DFT results

crystal & symmetry & case & method & remark & result \\
\hline
YRu₂Sb₂ (yttrium ruthenium antimonide) & I4/mmm, #139 & - & PET-OMat-S (machine-learned potential) & - & lowest ω_opt(Γ) (< 0 if imaginary) 80.71 1/cm \\
hafnium germanate & I4₁/amd, #141 & - & PBEsol & - & lowest ω_opt(Γ) (< 0 if imaginary) 105.0 1/cm; mean electronic dielectric constant ε_∞ 4.350; average lattice thermal conductivity at room temperature 12.85 W/(m K); phonon thermal conductivity perpendicular to the c-axis at room temperature 12.21 W/(m K); c-axis component of the lattice thermal conductivity tensor at room temperature 14.13 W/(m K); average lattice thermal conductivity of the isotopically pure crystal at room temperature 12.94 W/(m K) \\
Ba₃In₂O₆ (barium indium oxide) & I4/mmm, #139 & +2% uniaxial strain along [110], other dimensions held & r2SCAN & - & lowest ω_opt(Γ) (< 0 if imaginary) 53.63 1/cm; mean electronic dielectric constant ε_∞ 4.286; zero-frequency electronic refractive index (directional average) 2.070 \\
Pb₄SSe₂Te & R3m, #160 & +3% biaxial strain in the (11-20) plane, other dimensions held & r2SCAN & - & lowest ω_opt(Γ) (< 0 if imaginary) 30.23 1/cm \\
V₄MoC₄ (vanadium molybdenum carbide) & I4/m, #87 & - & GFN1-xTB (tight binding) & - & lowest ω_opt(Γ) (< 0 if imaginary) 140.2 1/cm \\
ordered In₀.₇₅Al₀.₂₅As & Pm, #6 & - & PET-MAD-S 1.6 (machine-learned potential) & - & lowest ω_opt(Γ) (< 0 if imaginary) 45.67 1/cm \\
Mn₅Si (manganese silicide) & Cmmm, #65 & at 6 GPa & PET-OMat-S (machine-learned potential) & - & lowest ω_opt(Γ) (< 0 if imaginary) 157.6 1/cm \\
BAl3P3As & P3m1 & - & r²SCAN+D3(BJ) & - & lowest ω_opt(Γ) (< 0 if imaginary) 73.64 1/cm \\
Cs₂RhClBr₅ & I4mm, #107 & - & PET-OMat-S (machine-learned potential) & - & lowest ω_opt(Γ) (< 0 if imaginary) 32.56 1/cm \\
Cu2HgPbS4 & I-42m & at 1 GPa & HSE06 & - & lowest ω_opt(Γ) (< 0 if imaginary) 45.82 1/cm \\
calcium sulphide & R3m, #160 & - & PBEsol & - & lowest ω_opt(Γ) (< 0 if imaginary) 146.4 1/cm; average lattice thermal conductivity at room temperature 9.851 W/(m K); phonon thermal conductivity perpendicular to the c-axis at room temperature 10.17 W/(m K); c-axis component of the lattice thermal conductivity tensor at room temperature 9.204 W/(m K); average lattice thermal conductivity of the isotopically pure crystal at room temperature 10.20 W/(m K) \\
SnGe3Si8 & P3m1 & - & PBEsol & - & lowest ω_opt(Γ) (< 0 if imaginary) 46.70 1/cm; average lattice thermal conductivity at room temperature 36.18 W/(m K); phonon thermal conductivity perpendicular to the c-axis at room temperature 45.09 W/(m K); average lattice thermal conductivity of the isotopically pure crystal at room temperature 41.38 W/(m K) \\
intermetallic Ru₂Al₃ & I4/mmm, #139 & +2.25% shear strain between [100] and [001] & PET-MAD-S 1.6 (machine-learned potential) & - & lowest ω_opt(Γ) (< 0 if imaginary) 148.6 1/cm \\
beta-HgS & F-43m & +3% biaxial strain in the (001) plane, other dimensions held & WC & doubtful: the pseudopotential, basis or grid may have caused an error & lowest ω_opt(Γ) (< 0 if imaginary) 179.4 1/cm \\
La3FeBi & R3m & +1% biaxial strain in the (0001) plane & r2SCAN & - & lowest ω_opt(Γ) (< 0 if imaginary) -66.37 1/cm \\
Zn₂Ga₂S₅ (zinc gallium sulfide) & P-3m1, #164 & - & HSE06+D3 & - & lowest ω_opt(Γ) (< 0 if imaginary) -71.24 1/cm \\